Simulation summary

Q: What does MACE-MPA-0 (machine-learned potential) give for tetragonal LaSi2TaO8 (I-4m2)?
A: The frequency of the lowest Γ-point optical mode (negative values denote imaginary frequencies) is 110.4 cm⁻¹.

Task: estimate the DFT-LDA result for zinc blende ZnS (ε_[111] = -1%, uniaxial).
Answer: energy relative to the unstrained structure 0.915 meV atom⁻¹